formula, case, functional, remark, ¹⁷O quadrupolar coupling constant C_Q [MHz]
"InGaZnO4 (amorphous, low density, 4.75 g/cm³)", "O atom (bonded to 2 In and 1 Ga; 2.60 Å from the defect) at interstitial H (charge -1; as a hydroxyl; nearest metals In at 2.6 Å, Zn at 2.7 Å, In at 2.7 Å, Ga at 3.0 Å and Ga at 3.1 Å)", HSE06 on r²SCAN geometries, "such values missed their lab check; a learned potential made the glass; metals trap two of the electrons, and in HSE06 such forms are almost never as stable as charge +1", 5.92